First-principles data

Calculations on SnSi (F-43m) (-4.5% biaxial strain in the (111) plane) with PET-MAD-S 1.6+D3(BJ) (machine-learned potential) yield an energy relative to the unstrained cell of 45.26 meV/atom and a mean in-plane stress, positive in tension of -6.490 GPa.
Calculations on Bi2Te3 (R-3m) (+1.2% biaxial strain in the (0001) plane) with GFN1-xTB (tight binding) yield an energy relative to the unstrained cell of 1.170 meV/atom and a mean in-plane stress, positive in tension of 0.535 GPa.
With PET-OMat-S (machine-learned potential), we obtain for trigonal LaScAl₂O₆ (P-3m1) ((10-10) in-plane biaxial strain of +0.5%) an energy relative to the unstrained cell of 0.427 meV/atom and a mean in-plane stress, positive in tension of 1.107 GPa.
With SevenNet-l3i5 (machine-learned potential), we obtain for monoclinic GeHf₂O₆ (C2) ((100) in-plane biaxial strain of +3.6%) an energy relative to the unstrained cell of 7.137 meV/atom and a mean in-plane stress, positive in tension of 1.835 GPa.
With r2SCAN, we obtain for a 2D slab of In₆Se₅S (under an in-plane biaxial strain of +1%) an energy relative to the unstrained cell of 1.558 meV/atom, a mean in-plane stress, positive in tension of 0.741 N/m and a hole mass (harmonic mean over directions) of 3.561 m_e.
Calculations on rhombohedral Li₂TaNbO₆ (R3) (+4.5% strain along the [1-100] axis, no transverse cell relaxation) with PET-OMAD-S+D3(BJ) (machine-learned potential) yield an energy relative to the unstrained cell of 13.05 meV/atom and a uniaxial stress, positive in tension of 8.499 GPa.
Calculations on hexagonal ordered W₀.₅Mo₀.₅Te₂ (P-6m2) ((0001) in-plane biaxial strain of +0.8%) with LDA yield an energy relative to the unstrained cell of 1.399 meV/atom and a mean in-plane stress, positive in tension of 1.325 GPa.
Calculations on monoclinic ZrPtS₄ (P2/m) (-3% equibiaxial strain in (100), other strain components zero) with LDA yield an energy relative to the unstrained cell of 20.22 meV/atom and a mean in-plane stress, positive in tension of -6.130 GPa.
Calculations on trigonal ZrHf₂SSe₅ (P3m1) (+1% uniaxial deformation along [0001]) with rVV10 yield an energy relative to the unstrained cell of 0.314 meV/atom and a uniaxial stress, positive in tension of 0.382 GPa.
With PBEsol, we obtain for CdZnSi2O6 (R3) (-1.5% uniaxial strain along [1-100]) an energy relative to the unstrained cell of 2.026 meV/atom and a uniaxial stress, positive in tension of -4.367 GPa.
Calculations on trigonal Al₃PAs₂ (P3m1) (-3% strain along the [11-20] axis, no transverse cell relaxation) with GFN1-xTB (tight binding) yield an energy relative to the unstrained cell of 7.634 meV/atom and a uniaxial stress, positive in tension of -3.915 GPa.
With EAM (force field), we obtain for orthorhombic Fe₃CoPdNi (Amm2) (+1.5% strain along the [001] axis, no transverse cell relaxation) an energy relative to the unstrained cell of 1.371 meV/atom and a uniaxial stress, positive in tension of 2.417 GPa.
With SevenNet-l3i5 (machine-learned potential), we obtain for trigonal Cr₂MnSb₃ (P-3m1) ((0001) in-plane biaxial strain of +1%) an energy relative to the unstrained cell of 1.244 meV/atom and a mean in-plane stress, positive in tension of 1.016 GPa.
With r2SCAN+rVV10, we obtain for trigonal ordered WS₀.₅Se₁.₅ (P3m1) (-0.75% uniaxial deformation along [1-100]) an energy relative to the unstrained cell of 0.748 meV/atom and a uniaxial stress, positive in tension of -1.567 GPa.
Calculations on tetragonal ScVZn₂ (P4/mmm) (shear strain of +2.4% between the [100] and [001] directions) with MACE-MPA-0 (machine-learned potential) yield an energy relative to the unstrained cell of 2.034 meV/atom and a shear stress of 1.667 GPa.
With MACE-MPA-0 (machine-learned potential), we obtain for FeCoPt2B4 (Pm) (+1.6% biaxial strain in the (100) plane) (remark: doubtful: it relaxed to a cell whose proportions differ from the given one's by over 8%) an energy relative to the unstrained cell of 3.212 meV/atom and a mean in-plane stress, positive in tension of 3.172 GPa.
Calculations on zincblende Si₀.₅Ge₀.₅ (F-43m) ((001) in-plane biaxial strain of -1.5%) with PBEsol yield an energy relative to the unstrained cell of 4.726 meV/atom and a mean in-plane stress, positive in tension of -2.367 GPa.
With PET-OMat-S (machine-learned potential), we obtain for monoclinic RuIr₄Co₃ (P2) (shear strain of +2.25% between the [001] and [010] directions) an energy relative to the unstrained cell of 3.531 meV/atom and a shear stress of 3.799 GPa.
With MACE-MPA-0 (machine-learned potential), we obtain for trigonal HgZn₃S₃Se (P3m1) (+3% uniaxial deformation along [1-100]) an energy relative to the unstrained cell of 4.103 meV/atom and a uniaxial stress, positive in tension of 1.952 GPa.
With PBE, we obtain for cubic Sr₂TiSnO₆ (Fm-3m) (-2.4% uniaxial deformation along [110]) an energy relative to the unstrained cell of 5.646 meV/atom and a uniaxial stress, positive in tension of -5.698 GPa.
Calculations on trigonal InGaAlP₃ (P3m1) ((10-10) in-plane biaxial strain of +1%) with PBEsol yield an energy relative to the unstrained cell of 2.012 meV/atom and a mean in-plane stress, positive in tension of 1.505 GPa.
Calculations on hcp Cu (P63/mmc) (-2.4% biaxial strain in the (11-20) plane) with PET-OMat-S (machine-learned potential) yield an energy relative to the unstrained cell of 7.986 meV/atom and a mean in-plane stress, positive in tension of -4.041 GPa.
Calculations on zincblende germanium carbide (+2.4% uniaxial deformation along [111]) with GFN1-xTB (tight binding) yield an energy relative to the unstrained cell of 6.727 meV/atom and a uniaxial stress, positive in tension of 7.148 GPa.
With PBEsol, we obtain for trigonal Hg₃SeTe₂ (P3m1) (-3.6% uniaxial deformation along [0001]) an energy relative to the unstrained cell of 7.390 meV/atom and a uniaxial stress, positive in tension of -1.862 GPa.